First-principles data

r2SCAN+rVV10 run on gallium monobromide in Cmcm finished: magnetization M = 0.00 μB/atom
r2SCAN run on BiAl(BO3)2 in C2 finished: static dielectric constant ε_0 = 6.9